## O vacancy near the interface of m-HfO2(001) on a-SiO2, d = 0.2 Å from interface 1 into m-HfO2
TASK results
remark: one site in one model; one charge is only metastable; the same calculation in HSE06 missed its lab check
Fermi level above the monoclinic HfO2 VBM at which charge states -1 and -2 have equal formation energy: 5.62 eV